Crystal	Space group	Method	Result
orthorhombic Ba2Pd3Zn	Pmm2	r²SCAN	field gradient Vzz (Zn) 8.63 ×10²¹ V/m²; field gradient's asymmetry (Zn) 0.06; quadrupole coupling size (Zn) 25.5 MHz; highest NQR line (Zn) 7.63 MHz
rhombohedral K3Na3SrI8	R-3m	r2SCAN+rVV10	field gradient Vzz (K) -0.53 ×10²¹ V/m²; field gradient's asymmetry (K) 0.61; quadrupole coupling size (K) 0.778 MHz; highest NQR line (K) 0.413 MHz; field gradient Vzz (Na) -0.048 ×10²¹ V/m²; field gradient's asymmetry (Na) 0.55